RPBE at r²SCAN's lattice predicts that phosphorus at the germanium position neighboring phosphorus at the silicon position in zinc-blende Si0.5Ge0.5 (ordered alloy, charge state 0, C_3v symmetry) has a mean distance from P to 3 Si neighbours for the defect's P nearest to Si, 64-site cell, one k-point of 2.271 Å and a mean distance from P to 3 Ge neighbours for the defect's P nearest to Ge, 64-site cell, one k-point of 2.370 Å.